First-principles data

Compound, Space group, Case, Method, Result
Li2TaNbO6, R3, "neutral Nb vacancy, 40-atom cell, from the pure elements", DFT (PBE), defect formation energy 17.09 eV
ordered Sn0.5Si0.5O2, No. 5, -, revPBE, hole mass (harmonic mean over directions) 1.938 m_e
GeSi5 (11-20) surface, No. 156, H-terminated 7.8 Å slab, DFT (PBEsol), surface energy relative to the bulk and H2 molecules 0.192 J/m²
YNiAl, No. 189, -, DFT-LDA, density of states within about 0.4 eV of the Fermi level 0.708 states/eV per atom